DFT results

orthorhombic SrNi$_5$Sb$_2$ [Immm, No. 71] was studied in r²SCAN, where its total DOS at the Fermi energy calculated with SOC equals 0.87 per eV per atom.
Within r²SCAN, hexagonal MgPd$_6$As$_4$ [P-6m2, No. 187] is found to have a product of resistivity and electron mean free path along the least favourable axis of 25.6 ×10⁻¹⁶ Ω m².
Within r2SCAN+rVV10, UAc2NaS6 [R3] is found to have an atomic volume of 27 Å³ per atom.
Within HSE, monoclinic RbKCoBr$_4$ [P2$_1$/m, No. 11] is found to have a computed bandgap energy of 4.2 eV.
SrIn4Ga3 [P4/mmm] was studied in r²SCAN, where its Sr-site V$_{zz}$ equals 0.14 ×10²¹ V/m², its Sr-site field-gradient asymmetry parameter equals 0.00, its unsigned quadrupole coupling constant (QCC) of Sr equals 1.03 MHz, its highest nuclear quadrupole resonance frequency of strontium equals 0.172 MHz, its In-site V$_{zz}$ equals -5.71 ×10²¹ V/m² and its In-site field-gradient asymmetry parameter equals 0.18.
Within r²SCAN, K3Na2TlF9 [P-3m1] is found to have a K 3p orbital occupancy per atom of 6.0, a centroid of the occupied K 3p PDOS (E$_F$ = 0) of -10.06 eV, a Tl 6s orbital occupancy per atom of 0.6, a centroid of the occupied Tl 6s PDOS (E$_F$ = 0) of -4.45 eV, a Tl 6p orbital occupancy per atom of 0.5 and a centroid of the occupied Tl 6p PDOS (E$_F$ = 0) of -2.23 eV.
LaMgPt2Ga [I-4m2] was studied in r²SCAN, where its unsigned quadrupole coupling constant (QCC) of Mg equals 0.579 MHz, its highest nuclear quadrupole resonance frequency of magnesium equals 0.174 MHz, its Ga-site V$_{zz}$ equals -1.37 ×10²¹ V/m², its Ga-site field-gradient asymmetry parameter equals 0.00, its unsigned quadrupole coupling constant (QCC) of Ga equals 5.66 MHz and its highest nuclear quadrupole resonance frequency of gallium equals 2.83 MHz.
Within r²SCAN, monoclinic La$_3$Ni$_2$Ga$_4$ [C2/m, No. 12] is found to have a spectral reflectance R(λ) at 450 nm of 54 %, a spectral reflectance R(λ) at 550 nm of 50 %, a spectral reflectance R(λ) at 633 nm of 54 % and a spectral reflectance R(λ) at 650 nm of 55 %.
Ca4Ni2Zn3 [C2/m] was studied in r²SCAN, where its distance between the nearest nickel and zinc atoms equals 2.45 angstrom and its distance between the nearest calcium and nickel atoms equals 2.77 angstrom.
Within r2SCAN+rVV10, orthorhombic In$_6$SnBi$_2$ [Amm2, No. 38] is found to have an imaginary part of the interband dielectric function at 0.5 eV of 143, an imaginary part of the interband dielectric function at 0.75 eV of 105, an imaginary part of the interband dielectric function at 1 eV of 73, an imaginary part of the interband dielectric function at 1.25 eV of 60, an imaginary part of the interband dielectric function at 1.5 eV of 50 and an imaginary part of the interband dielectric function at 2 eV of 31.
Within r2SCAN+rVV10, rhombohedral TlBaSeBr [R-3m, No. 166] is found to have a ΔH$_f$ of -1.6 eV/atom.
Within HSE, Ba6As2ON [P21/c] is found to have a computed bandgap energy of 0.0 eV.